Computed values

the reaction H2O* + O* → 2 OH* on Al-terminated RuAl(100) by harmonic transition-state theory on rev-vdW-DF2 (remark: this method missed its lab check on barriers; no saddle, as the path falls straight to the products) → log10(kf/s⁻¹) at 200 °C, per site at unit coverages 13.0, log10(kf/s⁻¹) at 300 °C, per site at unit coverages 13.1, log10(kf/s⁻¹) at 400 °C, per site at unit coverages 13.1, log10 of the backward rate constant in site⁻¹ s⁻¹ at 300 °C and unit coverages 4.8
NiF2(a) → NiF(a) + F(a) on NiSi(111)-Ni/Si by harmonic transition-state theory on RPBE//rev-vdW-DF2 (remark: the saddle has no imaginary mode on a rigid slab; the surface itself rearranges; the barrier may be too low, as DFT didn't follow the whole path) → log10 k_fwd (s⁻¹) at 200 °C 12.1, log10 k_fwd (s⁻¹) at 300 °C 12.2, log10 k_fwd (s⁻¹) at 400 °C 12.3
the reaction MoO2Cl* → MoOCl* + O* on Mo/Si-terminated tetragonal MoSi2(110) by harmonic transition-state theory on RPBE//rev-vdW-DF2 → log10 k_fwd (s⁻¹) at 200 °C 8.2, log10 k_fwd (s⁻¹) at 300 °C 8.9, log10 k_fwd (s⁻¹) at 400 °C 9.4, log10 of the backward rate constant in site⁻¹ s⁻¹ at 300 °C and unit coverages 6.8
reaction AlH(N(CH3)2)2* → Al(N(CH3)2)2* + H* on Al-terminated Al3Ti(110) by harmonic transition-state theory on r2SCAN+rVV10//rev-vdW-DF2 (remark: the same calculation in rev-vdW-DF2 missed its lab check on barriers) → log10 k_fwd (s⁻¹) at 200 °C 8.6, log10 k_fwd (s⁻¹) at 300 °C 9.5, log10 k_fwd (s⁻¹) at 400 °C 10.1, log10 of the backward rate constant in site⁻¹ s⁻¹ at 300 °C and unit coverages 10.1, log10 of the probability of reaction per surface impingement from the gas at 300 °C 0.0
cyclo[C(CH2CH3)(O)CHCHCHCHCH]* + * → cyclo[C(CH2CH3)(O)CHCCHCHCH]* + H* over Ru(0001) by harmonic transition-state theory on RPBE//rev-vdW-DF2 → log10 k_fwd (s⁻¹) at 200 °C 5.2, log10 k_fwd (s⁻¹) at 300 °C 6.6, log10 k_fwd (s⁻¹) at 400 °C 7.6, log10 of the backward rate constant in site⁻¹ s⁻¹ at 300 °C and unit coverages 8.4
dissociation of SiH2N(C(CH3)(NCH3))(CH3)* into Me-amd* and SiH2* on Si-terminated NiSi2(111), Me-amd: N,N'-dimethylacetamidinate by harmonic transition-state theory on RPBE//rev-vdW-DF2 → log10 k_fwd (s⁻¹) at 200 °C 6.0, log10 k_fwd (s⁻¹) at 300 °C 7.2, log10 k_fwd (s⁻¹) at 400 °C 8.1, log10 of the backward rate constant in site⁻¹ s⁻¹ at 300 °C and unit coverages 6.8
decomposition of surface-bound CH2CCCHCHCHCO to surface-bound CH2CCCHCHCHC and oxygen adatom on Rh(211) by harmonic transition-state theory on r2SCAN+rVV10//rev-vdW-DF2 (remark: the same calculation in rev-vdW-DF2 missed its lab check on barriers; the slab's lower magnetic state isn't used) → log10 k_fwd (s⁻¹) at 200 °C 4.0, log10 k_fwd (s⁻¹) at 300 °C 5.5, log10 k_fwd (s⁻¹) at 400 °C 6.6, log10 of the backward rate constant in site⁻¹ s⁻¹ at 300 °C and unit coverages 0.9
the reaction Al(CH3CH(CH2)CH3)2* + ScBr3* → Al(CH3CH(CH2)CH3)2Br* + ScBr2* on Al/Sc-terminated Al3Sc(111) by harmonic transition-state theory on r2SCAN+rVV10//rev-vdW-DF2 (remark: the same calculation in rev-vdW-DF2 missed its lab check on barriers; no saddle was found on the path) → log10(kf/s⁻¹) at 200 °C, per site at unit coverages 3.3, log10(kf/s⁻¹) at 300 °C, per site at unit coverages 5.2, log10(kf/s⁻¹) at 400 °C, per site at unit coverages 6.5, log10 of the backward rate constant in site⁻¹ s⁻¹ at 300 °C and unit coverages 13.0
decomposition of surface-bound MoOI to surface-bound MoI and oxygen adatom on Mo(110) by harmonic transition-state theory on optB88-vdW//rev-vdW-DF2 (remark: the same calculation in rev-vdW-DF2 missed its lab check on barriers) → log10 k_fwd (s⁻¹) at 200 °C 8.5, log10 k_fwd (s⁻¹) at 300 °C 9.2, log10 k_fwd (s⁻¹) at 400 °C 9.7, log10 of the backward rate constant in site⁻¹ s⁻¹ at 300 °C and unit coverages 7.8
the reaction Al(CH3)2ClI* + Cu* → Al(CH3)ClI* + Cu(CH3)* on Al-terminated θ-CuAl2(001) by harmonic transition-state theory on rev-vdW-DF2 (remark: this method missed its lab check on barriers; the surface itself rearranges; the path may rise further; only an estimate, as no saddle converged) → log10(kf/s⁻¹) at 200 °C, per site at unit coverages 7.5, log10(kf/s⁻¹) at 300 °C, per site at unit coverages 8.3, log10(kf/s⁻¹) at 400 °C, per site at unit coverages 8.9
hydrogen transfer to the surface (Si2H6* → SiH3SiH2* + H*) on Si-terminated CoSi2(111) with an initial Si adatom density of 16.1 nm⁻², 1.12 nm² cell by harmonic transition-state theory on RPBE//rev-vdW-DF2 (remark: the reactant is unbound in this method, so this means little) → log10 k_fwd (s⁻¹) at 200 °C 6.1, log10 k_fwd (s⁻¹) at 300 °C 7.1, log10 k_fwd (s⁻¹) at 400 °C 7.9
decomposition Al(CH3)ClF* → Al(CH3)F* + Cl* over Al-terminated γ-TiAl(110) by harmonic transition-state theory on RPBE//rev-vdW-DF2 → log10 k_fwd (s⁻¹) at 200 °C 10.0, log10 k_fwd (s⁻¹) at 300 °C 10.5, log10 k_fwd (s⁻¹) at 400 °C 10.8, log10 of the backward rate constant in site⁻¹ s⁻¹ at 300 °C and unit coverages 11.6, log10 of the probability of reaction per surface impingement from the gas at 300 °C 0.0